DFT results

At the r2SCAN level, AuSn<sub>3</sub>P<sub>2</sub> (I4/mmm, no. 139) shows a nearest neighbours (Sn–P) of 2.70 Å and a nearest neighbours (Au–Sn) of 2.80 Å.
At the r2SCAN level, NdNi2As2 (No. 139) shows an absorption of a small sphere in water (400 to 700 nm) of 20 μm²/μm³ and an absorption of a small sphere in water (700 to 1350 nm) of 5.7 μm²/μm³.
At the r2SCAN level, BaCaCuSi3 (No. 69) shows an interband ε2 (0.5 eV) of 21, an interband ε2 (0.75 eV) of 20, an interband ε2 (1 eV) of 11, an interband ε2 (1.25 eV) of 9.4, an interband ε2 (1.5 eV) of 11 and an interband ε2 (2 eV) of 10.
At the r2SCAN level, CaMg<sub>4</sub>Pd<sub>15</sub> (P4/mmm, no. 123) shows a nearest neighbours (Mg–Pd) of 2.76 Å, a nearest neighbours (Pd–Pd) of 2.76 Å and a nearest neighbours (Ca–Pd) of 2.81 Å.
According to r2SCAN, SrLaAgSi<sub>3</sub> (Fmmm, no. 69) has a plasma frequency of 2.58 eV, a rms Fermi velocity of 3.57 ×10⁵ m/s, a resistivity times mean free path of 28.0 ×10⁻¹⁶ Ω m², a lowest plasma frequency of 2.01 eV, a highest plasma frequency of 3.15 eV and a resistivity times mean free path along best axis of 19.1 ×10⁻¹⁶ Ω m².
At the r2SCAN level, HfAgAu<sub>2</sub> (Fm-3m, no. 225) shows a colour CIELAB (L*) of 74, a colour CIELAB (a*) of 15, a colour CIELAB (b*) of 7 and a colour CIELAB (C*) of 17.
At the r2SCAN level, Ti<sub>3</sub>MnRu<sub>2</sub> (P4/mmm, no. 123) shows a volume of 14 Å³/atom.
According to r2SCAN, BaLaAu<sub>2</sub>Sn<sub>2</sub> (P-3m1, no. 164) has a bulk modulus of 56 GPa.
According to r2SCAN+rVV10, La<sub>4</sub>Sb<sub>2</sub>O (I4/mmm, no. 139) has a nearest neighbours (La–O) of 2.39 Å and a nearest neighbours (La–Sb) of 3.28 Å.
At the r2SCAN level, Lu<sub>3</sub>Pd<sub>5</sub> (Cmcm, no. 63) shows a unscreened plasma energy of free electrons of 3.86 eV, a least unscreened plasma energy over polarisations of 3.09 eV, a lowest plasmon of 11.58 eV, a plasmonic quality −ε1/ε2 at 633 nm of 0.11, a sunlight absorbed by an opaque piece of 43 % and a daylight through a 10 nm film of 30 %.
At the r2SCAN + spin-orbit coupling level, FeAu5 (C2/m) shows a magnetic anisotropy constant of 0.45 MJ/m³ and a magnetic anisotropy energy of 0.28 meV per magnetic atom.
According to r2SCAN+rVV10, HgBiSb (I4mm, no. 107) has a plasma frequency of 7.82 eV, a rms Fermi velocity of 13.9 ×10⁵ m/s, a resistivity times mean free path of 11.9 ×10⁻¹⁶ Ω m², a lowest plasma frequency of 5.04 eV, a highest plasma frequency of 8.90 eV and a resistivity times mean free path along best axis of 9.42 ×10⁻¹⁶ Ω m².
At the r2SCAN level, Ba2RuRhGa6 (Immm) shows a mean interband ε2 from 800 to 2500 nm of 19.
According to r2SCAN, Ag<sub>3</sub>AuO<sub>2</sub> (R-3m, no. 166) has a gap slope with pressure of 8.3 meV/GPa, a calculated gap slope with log volume of -0.60 eV, a calculated least direct gap slope with log volume of -0.99 eV and a hydrostatic bulk modulus of 72.5 GPa.
According to r2SCAN, RbTlCO<sub>3</sub> (C2/m, no. 12) has an energy above hull of 4 meV/atom, a cohesive energy of 4.71 eV/atom, a density of 4.91 g/cm³ and a formation energy with spin-orbit coupling of -1.527 eV/atom.
According to r2SCAN+rVV10, Sr<sub>8</sub>AuSb<sub>5</sub> (I-4, no. 82) has an electron density of states mass of 8.4 m_e, an effective density of conduction states at 300 K of 6.2e+20 per cm³, a distance to the next conduction band of 0.07 eV, a hole mass of 1.2 m_e, a hole density of states mass of 2.7 m_e and an effective density of valence states at 300 K of 1.1e+20 per cm³.
At the r2SCAN level, WNi3Rh (P21/m) shows a unscreened plasma energy of free electrons of 2.58 eV, a least unscreened plasma energy over polarisations of 1.94 eV, a sunlight absorbed by an opaque piece of 36 %, a daylight through a 10 nm film of 11 %, a width of hyperbolic range of 0.00 eV and a mean interband ε2 from 800 to 2500 nm of 58.
At the r2SCAN+rVV10 level, SnC2O4 (C2/c) shows a mean Bader charge (Sn) of 1.51 e, a mean Bader charge (C) of 1.75 e and a mean Bader charge (O) of -1.25 e.
According to r2SCAN+rVV10, La5Fe2Te2 (Cmce) has a largest spin moment within a sphere of 2.73 μB and a best other order less best altermagnet of -60 meV per magnetic atom.
According to r2SCAN, BaYPt2P2 (P-3m1) has a width of hyperbolic range of 0.23 eV and a mean interband ε2 from 800 to 2500 nm of 22.
At the r2SCAN+rVV10 level, Tl8PaSe6 (R-3) shows an electron mass (in the ab plane) of 0.37 m_e and an electron mass (along c) of 0.54 m_e.
At the r2SCAN shifted to the HSE06 gap level, B<sub>2</sub>S<sub>3</sub> (Cc, no. 9) shows a refractive index at 589 nm (along a) of 2.64, a refractive index at 589 nm (perpendicular to the ab plane) of 2.67 and a refractive index at 589 nm (along b) of 2.69.
At the r2SCAN level, La<sub>4</sub>GeCBi (Cmcm, no. 63) shows an electrons per atom (filled shells, La 5d) of 1.9, an electrons per atom (filled shells, La 4f) of 0.2, a band centre from the Fermi level (filled shells, La 4f) of -1.67 eV, an electrons per atom (filled shells, Ge 4s) of 1.5, a band centre from the Fermi level (filled shells, Ge 4s) of -7.82 eV and an electrons per atom (filled shells, Ge 4p) of 3.2.
At the r2SCAN level, YRuCu (Imma, no. 74) shows a bulk modulus of 137 GPa.